Computed values

formula	space group	functional	plasma frequency [eV]	rms Fermi velocity [×10⁵ m/s]	resistivity times mean free path [×10⁻¹⁶ Ω m²]	lowest plasma frequency [eV]	highest plasma frequency [eV]	resistivity times mean free path along best axis [×10⁻¹⁶ Ω m²]
FeRu2Ir6	C2/m	r²SCAN	3.61	2.79	11.7	3.18	4.02	9.55